Simulation summary

Task: estimate the SevenNet-0 (machine-learned potential) result for Ni2CuIn2 (space group P3m1).
Answer: lowest optical-branch frequency at the BZ center (negative for an imaginary mode) 71.63 1/cm

Task: estimate the PET-OMat-S (machine-learned potential) result for hexagonal HfCu2Al (space group P63/mmc, No. 194).
Answer: lowest optical-branch frequency at the BZ center (negative for an imaginary mode) 96.01 1/cm

Task: estimate the MACE-MPA-0 (machine-learned potential) result for rhombohedral La2BiTe (space group R-3m, No. 166).
Answer: lowest optical-branch frequency at the BZ center (negative for an imaginary mode) 85.57 1/cm

Q: What does MACE-MPA-0 (machine-learned potential) give for Mn2AlO6 (space group P-31m)?
A: The lowest optical-branch frequency at the BZ center (negative for an imaginary mode) is 213.6 1/cm.

Task: estimate the PBEsol result for orthorhombic Co5Ag3 (space group Imm2, No. 44).
Answer: lowest optical-branch frequency at the BZ center (negative for an imaginary mode) 48.83 1/cm

Q: What does PET-OMat-S (machine-learned potential) give for trigonal Ta2V2CN3 (space group P3m1, No. 156)?
A: The lowest optical-branch frequency at the BZ center (negative for an imaginary mode) is 48.47 1/cm.

Task: estimate the EAM (force field) result for monoclinic Pt3Cu4 (space group C2/m, No. 12).
Answer: lowest optical-branch frequency at the BZ center (negative for an imaginary mode) 57.73 1/cm

Q: What does SevenNet-l3i5 (machine-learned potential) give for trigonal LaMnSbO6 (space group P312, No. 149)?
A: The lowest optical-branch frequency at the BZ center (negative for an imaginary mode) is 98.05 1/cm.

Task: estimate the PBEsol result for tetragonal YZnGa3 (space group I4mm, No. 107).
Answer: lowest optical-branch frequency at the BZ center (negative for an imaginary mode) 37.54 1/cm

Q: What does PBEsol give for cubic ZrPtPdIn (space group F-43m, No. 216)?
A: The lowest optical-branch frequency at the BZ center (negative for an imaginary mode) is 66.29 1/cm.

Q: What does PET-OMAD-S (machine-learned potential) give for orthorhombic Ga2Al3As3Sb2 (space group Imm2, No. 44)?
A: The lowest optical-branch frequency at the BZ center (negative for an imaginary mode) is 51.90 1/cm.

Q: What does PET-OMat-S (machine-learned potential) give for Mo4Cr3 (space group I4/mmm)?
A: The lowest optical-branch frequency at the BZ center (negative for an imaginary mode) is 81.27 1/cm.

Q: What does PBEsol give for Sn2SiGe3 (space group I-4m2)?
A: The lowest optical-branch frequency at the BZ center (negative for an imaginary mode) is 49.09 1/cm.

Q: What does PET-MAD-S 1.6 (machine-learned potential) give for tetragonal FrLiHgSe2 (space group I-4m2, No. 119)?
A: The lowest optical-branch frequency at the BZ center (negative for an imaginary mode) is 38.38 1/cm.

Task: estimate the PET-OMat-S (machine-learned potential) result for Pt4Ni4Ga (space group I4/mmm).
Answer: lowest optical-branch frequency at the BZ center (negative for an imaginary mode) 93.23 1/cm

Q: What does PBEsol give for tetragonal Co5Ga4Al (space group P4/mmm, No. 123)?
A: The lowest optical-branch frequency at the BZ center (negative for an imaginary mode) is 84.69 1/cm.